crystal & symmetry & system & functional & remark & result \\
\hline
Sr2Ca2Ru4SiGe3 & I4mm & +1.6% biaxial strain in the (001) plane & MS-B86bl & - & computed energy gap 0.00 eV \\
Sc₃TiIn₄ & I4/mmm & - & LDA & - & total magnetic moment per atom 0.08 Bohr magnetons per atom \\
Ca₂PtAuP₂ & Amm2 & - & PET-OMat-S (machine-learned potential) & - & maximum zone-centre vibrational frequency of the computational cell 343.4 cm^-1 \\
La₄CuIn₃ & Pmm2 & +0.5% uniaxial strain along [010] & r²SCAN & - & lowest optical-branch frequency at the BZ center (negative for an imaginary mode) 24.43 cm^-1 \\
Ir₄N & Pm3̄m & - & optB86b-vdW & - & electronic density of states near the Fermi level (within about 0.2 eV) 1.490 states/eV per atom; Hill shear modulus 64.39 GPa; E_VRH 180.9 GPa; elastic constant C11 490.7 GPa; elastic constant C12 230.6 GPa; elastic constant C44 38.55 GPa \\
HfSn2SSe5 & P3m1 & - & PBEsol+SOC & - & m_e* 0.39 m0 \\
ZnVF₆ & P312 & on the lattice of ZnNbF6 & PBEsol & - & lowest optical-branch frequency at the BZ center (negative for an imaginary mode) -386.8 cm^-1 \\
Pt₂Te₃S & P3̄m1 & - & N12 & doubtful: it includes the strain energy of another functional's geometry & formation energy per atom -0.30 eV per atom \\
orthorhombic copper germanide & - & +3% biaxial strain in the (010) plane & PBEsol & without LO-TO splitting & highest optical phonon frequency at Γ 217 cm^-1 \\
Al₂Se₅ & I4/m & +1% biaxial strain in the (001) plane & PET-MAD-S 1.6 (machine-learned potential) & - & average volume per atom 25.7 Å^3/atom \\
Y₅AsSb₄ & I4/mmm & - & PBEsol & - & electronic density of states near the Fermi level (within about 0.2 eV) 0.145 states/eV per atom; Hill shear modulus 38.80 GPa; E_VRH 97.75 GPa; elastic constant C11 117.1 GPa; elastic constant C12 66.94 GPa; elastic constant C13 18.29 GPa \\
Sr₂ZnCuAs₂ & P6̄m2 & - & r²SCAN & - & average volume per atom 23.2 Å^3/atom \\